Simulation summary

When tetragonal InMg₂Ta in No. 123 is calculated with PET-OMat-S (machine-learned potential), the elastic stiffness constant C44 is 68.03 GPa, the Poisson's ratio (Voigt–Reuss–Hill average) is 0.198, the polycrystalline P-wave velocity is 4.590 km/s, the polycrystalline shear wave velocity is 2.816 km/s and the θD^el is 342.4 K. We ran LDA on cubic ordered Si₀.₇₅Sn₀.₂₅ in No. 221 and found that its volume per atom is 18 Å³ per atom. We ran HISS on Pd2AuZn3 in P4/mmm and found that its computed band-gap energy is 0.0 eV. When BeCuAgSiS4 in I-4 is calculated with DD-r²SCANH, the computed band-gap energy is 3.1 eV. When hexagonal BCaCu₃ in No. 187 is calculated with HSE06 (remark: doubtful: it includes the strain energy of another functional's geometry), the enthalpy of formation is 0.3 eV/atom. We ran PBEsol on tetragonal Pt₄Ru₂Sc₃Zr₃ in No. 139 and found that its density of states within about 0.4 eV of the Fermi energy is 0.637 states/eV per atom. When monoclinic CdPbSe₄Sn₂ in No. 10 (+1.5% uniaxial strain parallel to [100]) is calculated with GAM, the computed band-gap energy is 0.0 eV. We ran PBEsol on rhombohedral AsLa₃O₆ in No. 148 and found that its average ε∞ is 5.225, its directionally averaged long-wavelength refractive index is 2.286 and its birefringence Δn (ne − no) is -0.095. When rhombohedral ordered Mg₀.₂Zn₀.₈Se₀.₄Te₀.₆ in No. 160 is calculated with r²SCAN+SOC, the computed direct band gap is 0.958 eV. We ran rVV10 on trigonal ordered Hf₀.₈Zr₀.₂S₁.₂Se₀.₈ in No. 156 and found that its computed direct band gap is 1.212 eV. We ran HSE06 on monoclinic HgMg₄O₆Zn in No. 12 and found that its mean bond length between the Hg site and its 6 nearest neighbours is 2.334 angstrom. We ran TM on orthorhombic ordered Ca₀.₂₅Sr₀.₇₅S in No. 65 (remark: doubtful: it includes the strain energy of another functional's geometry) and found that its enthalpy of formation is -2.3 eV/atom. We ran HSE06 on Nb2Mo3 in R-3m and found that its lowest ω_opt(Γ) (< 0 if imaginary) is 205.6 cm-1. When Mg2Pd3Sn2 in R3m is calculated with PBEsol, the elastic stiffness constant C33 is 169.6 GPa, the elastic stiffness constant C44 is 34.80 GPa, the Poisson's ratio (Voigt–Reuss–Hill average) is 0.350, the polycrystalline P-wave velocity is 4.375 km/s, the polycrystalline shear wave velocity is 2.102 km/s and the θD^el is 267.8 K. We ran PBEsol on trigonal Ga₂NP in No. 156 (+1.2% isotropic strain within the (101̄0) plane) (remark: doubtful) and found that its EPC constant λ is 0.174 and its 300 K electron mean free path is 23.71 nm. We ran PBEsol on hexagonal AlMo in No. 194 and found that its volume per atom is 15 Å³ per atom.